{"compound": "Sc₈Ti₉PtB₃₆(01-12) slab", "space_group": "R-3m", "method": "DFT (r2SCAN)", "surface energy σ [J m⁻²]": 2.69}
{"compound": "Hf4NiGe4", "space_group": "C2/m", "system": "(112) surface, no spin", "method": "DFT (r2SCAN)", "surface energy σ [J m⁻²]": 1.51}
{"compound": "WSi(201) slab", "space_group": "P2₁3", "method": "DFT (r2SCAN)", "surface energy σ [J m⁻²]": 2.53}
{"compound": "Cu9Al27As18TeSe17", "space_group": "Pmm2", "system": "(001) surface", "method": "DFT (r2SCAN)", "remark": "may be polar", "surface energy σ [J m⁻²]": 0.50}
{"compound": "ScNbC₂(10-14) slab", "space_group": "R-3m", "method": "r2SCAN+rVV10", "surface energy σ [J m⁻²]": 1.80}
{"compound": "Gd₆Zn₂₃(110) slab", "space_group": "Fm-3m", "method": "DFT (r2SCAN)", "surface energy σ [J m⁻²]": 1.23}
{"compound": "CaPtZn₂(110) slab", "space_group": "Pnma", "method": "DFT (r2SCAN)", "surface energy σ [J m⁻²]": 1.02}
{"compound": "TcOs(0001) slab", "space_group": "P-6m2", "method": "DFT (r2SCAN)", "surface energy σ [J m⁻²]": 2.85}
{"compound": "Ba₈PbZn₁₅O₂₄(111) slab", "space_group": "Fmm2", "method": "DFT (r2SCAN)", "surface energy σ [J m⁻²]": 0.70}
{"compound": "YPdZn", "space_group": "Pnma", "system": "(112) surface", "method": "r2SCAN+rVV10", "surface energy σ [J m⁻²]": 1.49}
{"compound": "TcFe₄(011) slab", "space_group": "Fmmm", "method": "DFT (r2SCAN)", "surface energy σ [J m⁻²]": 2.57}
{"compound": "LiSc(CN₂)₂(011) slab", "space_group": "Pbcn", "method": "r2SCAN+rVV10", "surface energy σ [J m⁻²]": 0.84}
{"compound": "Zn₂InPN₄(230) slab", "space_group": "Pmn2₁", "method": "DFT (r2SCAN)", "surface energy σ [J m⁻²]": 1.44}
{"compound": "Mo₄FeB₃(114) slab", "space_group": "I4/mcm", "method": "DFT (r2SCAN)", "surface energy σ [J m⁻²]": 3.35}
{"compound": "β-strontium disilicide(213) slab", "space_group": "I4₁/amd", "method": "DFT (r2SCAN)", "surface energy σ [J m⁻²]": 0.69}
{"compound": "Ca₄TiN₄(110) slab", "space_group": "P-1", "method": "DFT (r2SCAN)", "surface energy σ [J m⁻²]": 1.16}
{"compound": "Ti3P-type Ta₃Si(100) slab", "method": "r2SCAN+rVV10", "surface energy σ [J m⁻²]": 3.25}
{"compound": "AgZn₂InPo₄(101) slab", "space_group": "I-42m", "method": "r2SCAN+rVV10", "surface energy σ [J m⁻²]": 0.41}
{"compound": "sillenite Bi₁₂GaO₂₀(110) slab", "method": "r2SCAN+rVV10", "surface energy σ [J m⁻²]": 0.71}
{"compound": "Ti₃Cu₂O(111) slab", "space_group": "P4₁32", "method": "DFT (PBEsol)", "surface energy σ [J m⁻²]": 2.16}
{"compound": "Nb4GaC3", "space_group": "P63/mmc", "system": "(0001) surface", "method": "DFT (r2SCAN)", "surface energy σ [J m⁻²]": 2.34}
{"compound": "Tb3Cu4Ge4", "space_group": "Immm", "system": "(114) surface", "method": "DFT (r2SCAN)", "surface energy σ [J m⁻²]": 1.39}
{"compound": "ordered CuIn₀.₅Al₀.₅SeS(110) slab", "space_group": "C2", "method": "DFT (r2SCAN)", "surface energy σ [J m⁻²]": 0.48}
{"compound": "Rb6PdGe2", "space_group": "R-3m", "system": "(01-12) surface", "method": "DFT (PBEsol)", "surface energy σ [J m⁻²]": 0.13}
{"compound": "Sr₃ZnON₂(110) slab", "space_group": "P4/mmm", "method": "r2SCAN+rVV10", "surface energy σ [J m⁻²]": 0.69}
{"compound": "Ba₂WO₅(001) slab", "space_group": "Pnma", "method": "DFT (r2SCAN)", "surface energy σ [J m⁻²]": 0.48}
{"compound": "La₅Au₂(001) slab", "space_group": "C2/c", "method": "DFT (r2SCAN)", "surface energy σ [J m⁻²]": 0.84}
{"compound": "Mn₄Fe₃Al₂(010) slab", "space_group": "P-1", "method": "DFT (r2SCAN)", "surface energy σ [J m⁻²]": 1.86}
{"compound": "LiNiSnO₄(001) slab", "space_group": "Imma", "method": "DFT (r2SCAN)", "remark": "may be polar", "surface energy σ [J m⁻²]": 1.13}
{"compound": "Pd5AlP", "space_group": "P4/mmm", "system": "(102) surface", "method": "DFT (r2SCAN)", "surface energy σ [J m⁻²]": 1.67}
{"compound": "BaGaSiH(0001) slab", "space_group": "P3m1", "method": "DFT (r2SCAN)", "remark": "may be polar", "surface energy σ [J m⁻²]": 0.76}
{"compound": "Ti₆GaGe(30-31) slab", "space_group": "P-6m2", "method": "DFT (r2SCAN)", "surface energy σ [J m⁻²]": 2.02}